Task: estimate the DFT (LDA) result for a neutral Sc-site vacancy in cubic Sc₆Mg₂C [No. 225] (supercell size: 36 atoms).
Answer: electronic DOS in a window of about ±0.4 eV centered on the Fermi energy 1.261 states/eV per atom

Task: estimate the PET-OMat-S (machine-learned potential) result for a Ge atom occupying an Al lattice site (11-fold site) in monoclinic Al₄Pt₂Cr [No. 12] (on 1 of 24 sublattice sites).
Answer: substitution energy 1.06 eV

Task: estimate the vdW-DF-cx result for Al substituting for Sn (site 2 of 2) in Sn3Sb2Se6 [P-31m] (1 in 9) (remark: doubtful).
Answer: electronic DOS in a window of about ±0.4 eV centered on the Fermi energy 0.253 states/eV per atom

Q: What does PET-OMAD-S (machine-learned potential) give for a (100) slab of monoclinic AlAu₆Pd₂ [No. 12] (7.0 Å thin film)?
A: The surface formation energy is 1.12 J/m².

Q: What does DFT-HSE06 give for a Se atom occupying an Ir lattice site in tetragonal IrO₂ (iridium oxide) [No. 136] (25% Se-doped)?
A: The electronic DOS in a window of about ±0.4 eV centered on the Fermi energy is 0.262 states/eV per atom.

Q: What does DFT (LDA) give for a (111) thin film of Hf₃Si (~7 Å thick)?
A: The computed bandgap energy is 0.00 eV.

Task: estimate the DFT-HSE06 result for a (100) slab of monoclinic GaBaLiP₂ [No. 12] (21.6 Å thin film).
Answer: mean nearest-neighbour (NN) spacing 2.549 Å, slab thickness between the outermost nuclei 20.22 Å and closest atom–atom distance 2.263 Å

Task: estimate the DFT-HSE06 result for tetragonal Au₄Ti [No. 87] (remark: doubtful: the average over energy may be far from the value at the Fermi level itself, and can even change the other way).
Answer: electronic DOS in a window of about ±0.4 eV centered on the Fermi energy 0.487 states/eV per atom

Q: What does DFT (LDA) give for the (110) surface of HfTi4C5 [I4/m] (9.8 Å film) (remark: doubtful: it includes the strain energy of another functional's geometry)?
A: The surface formation energy is 2.95 J/m².

Task: estimate the DFT-r2SCAN result for a (100) slab of tetragonal Y₃Te₂Se [No. 139] (8.4 Å thin film).
Answer: surface formation energy 0.80 J/m²

Q: What does DFT-PBEsol give for tetragonal VNbIn₂O₈ [No. 82]?
A: The formation enthalpy is -2.18 eV/atom.

Q: What does PET-OMAD-S+D3(BJ) (machine-learned potential) give for CdSnAsSb [I212121]?
A: The G_H is 19.55 GPa, the Young's modulus (Voigt–Reuss–Hill average) is 52.07 GPa and the ν_H is 0.332.

Q: What does DFT-PBEsol give for a C atom occupying a N lattice site (site 2 of 4) in orthorhombic Sc₆YN₇ [No. 71] (14.3% C-doped)?
A: The electronic DOS in a window of about ±0.4 eV centered on the Fermi energy is 0.142 states/eV per atom.

Task: estimate the DFT-r2SCAN result for a Sb atom occupying a Ni lattice site in rhombohedral NiSe (nickel selenide) [No. 166] (on 1 of 14 sublattice sites).
Answer: electronic DOS in a window of about ±0.4 eV centered on the Fermi energy 0.732 states/eV per atom

Q: What does DFT-PBEsol give for a Te atom occupying a P lattice site in monoclinic InK₃P₂ [No. 15] (on 1 of 8 sublattice sites) (remark: doubtful: the moment doesn't fit the electron count, so bands are partly filled on this k-mesh)?
A: The computed widest band gap in the vicinity of the Fermi level is 0.700 eV and the computed energy of the lowest unoccupied state relative to the highest occupied state is 0.000 eV.

Q: What does DFT-HSE06 give for an Al atom occupying a Ge lattice site in monoclinic Au₃BaGe [No. 12] (on 1 of 6 sublattice sites)?
A: The substitution energy is -0.48 eV.

Q: What does optB86b-vdW give for a Si atom occupying an Al lattice site in Heusler AlCo₂Ta (on 1 of 8 sublattice sites)?
A: The electronic DOS in a window of about ±0.4 eV centered on the Fermi energy is 0.628 states/eV per atom, the spin polarization near the Fermi level is -17.77 %, the cell spin magnetic moment is 15.12 Bohr magnetons and the largest atomic spin magnetic moment is 0.935 Bohr magnetons.

Q: What does r2SCAN+D3(BJ)-ATM give for neutral interstitial O in rhombohedral InTi₂S [No. 160] (supercell size: 28 atoms)?
A: The electronic DOS in a window of about ±0.4 eV centered on the Fermi energy is 0.639 states/eV per atom.

Task: estimate the DFT-PBEsol result for neutral interstitial Li in hexagonal AmCl₃ (americium(III) chloride) [No. 176] (supercell size: 24 atoms) (remark: doubtful).
Answer: electronic DOS in a window of about ±0.4 eV centered on the Fermi energy 1.640 states/eV per atom and spin polarization near the Fermi level 100 %

Task: estimate the DFT-r2SCAN result for tetragonal PdLaSb₂ [No. 129].
Answer: electronic DOS in a window of about ±0.2 eV centered on the Fermi energy 0.629 states/eV per atom

Task: estimate the WC result for a (100) slab of tetragonal YLiS₂ [No. 141] (10.8 Å thin film).
Answer: E_vac − E_CBM 3.25 eV

Task: estimate the rev-vdW-DF2 result for a (010) slab of monoclinic Mo₄V [No. 12] (4.4 Å thin film) (remark: doubtful: it includes the strain energy of another functional's geometry).
Answer: surface formation energy 3.12 J/m²

Q: What does DFT-r2SCAN give for a (100) slab of orthorhombic GaIn₂Te₂Se [No. 44] (4.2 Å thin film)?
A: The computed bandgap energy is 0.00 eV.

Q: What does HISS+SOC give for the (100) surface of BaMgBi2 [P4/nmm] (4.7 Å film)?
A: The E_vac − E_CBM is 2.83 eV.

Task: estimate the BEEF-vdW result for a (10-10) slab of hexagonal Al₆FeSi₂ [No. 189] (11.5 Å thin film).
Answer: electronic DOS in a window of about ±0.2 eV centered on the Fermi energy 0.273 states/eV per atom

Q: What does DFT-r2SCAN give for a (100) slab of monoclinic ordered Cd₀.₄Zn₀.₆S₀.₂Se₀.₈ [No. 5] (13.7 Å thin film)?
A: The valence band maximum below the vacuum level is 5.71 eV.

Task: estimate the DFT-r2SCAN result for Cr substituting for Ge in GeCu2O4 [C2/c] (1 in 4) (remark: doubtful).
Answer: substitution energy -0.64 eV

Task: estimate the PET-OMAD-S (machine-learned potential) result for a neutral Ga-site vacancy (site 2 of 3) in monoclinic ordered In₀.₄Ga₀.₆P₀.₈As₀.₂ [No. 8] (vs. pure elements, 30 atoms/cell).
Answer: energy of formation 4.19 eV

Task: estimate the MACE-MPA-0 (machine-learned potential) result for a neutral Ca vacancy in Ca2NbN3 [Cmc21] (36-atom cell, from the pure elements).
Answer: energy of formation 5.02 eV

Q: What does GLLB-SC give for tetragonal PH₄Br (phosphonium bromide) [No. 129]?
A: The reciprocal of the direction-averaged inverse hole effective mass is 2.679 mₑ.

Q: What does HISS give for a sheet of Hf3PtSe8 [C2/m] (1 layer)?
A: The valence band maximum below the vacuum level is 6.09 eV.

Q: What does r2SCAN+D3(BJ) give for tetragonal PbSnBe₂Sb₄ [No. 82] (remark: doubtful: it includes the strain energy of another functional's geometry)?
A: The formation enthalpy is 0.04 eV/atom.